## bare Ag(111) surface, ordered monolayer of the thiol C10H5F17S (R-SH → RS* + ½ H2, R = 1H,1H,2H,2H-perfluorodecyl), areal density 3.47 nm⁻², 1-molecule supercell
optB88-vdW on rev-vdW-DF2 geometries results
remark: not checked against measurements; without the metal adatoms that real thiolates bind
average reaction energy per adsorbate (uncoated surface and gas as reference, negative = favourable): -1.91 eV

## uncoated Cu$_2$O(111) substrate, ordered monolayer of the phosphonic acid C7H9O3P (R-PO(OH)2 → RPO3H* + H*, R = benzyl, H* on a surface anion), areal density 4.84 nm⁻², 3-molecule supercell
rev-vdW-DF2 results
remark: not checked against measurements; a non-stoichiometric surface may be more stable; not every molecule is bonded to the surface; protons moved, so the layer isn't quite the equation's product; includes a rearrangement of the surface
average reaction energy per adsorbate (uncoated surface and gas as reference, negative = favourable): -2.18 eV
area-normalized reaction energy with respect to the uncoated substrate and the vapor (negative values favorable): -10.6 eV/nm²

## bare wurtzite ZnO(10-10), ordered monolayer of the phosphonic acid C7H9O3P (R-PO(OH)2 → RPO3H* + H*, R = benzyl, H* on a surface anion), areal density 3.98 nm⁻², 2-molecule supercell
rev-vdW-DF2 results
remark: not checked against measurements; protons moved, so the layer isn't quite the equation's product
average reaction energy per adsorbate (uncoated surface and gas as reference, negative = favourable): -3.25 eV
area-normalized reaction energy with respect to the uncoated substrate and the vapor (negative values favorable): -12.9 eV/nm²

## bare Cu(111) surface, ordered monolayer of the thiol C18H38S (R-SH → RS* + ½ H2, R = octadecyl), areal density 5.21 nm⁻², 2-molecule supercell
BEEF-vdW on rev-vdW-DF2 geometries results
remark: not checked against measurements; without the metal adatoms that real thiolates bind
average reaction energy per adsorbate (uncoated surface and gas as reference, negative = favourable): -1.59 eV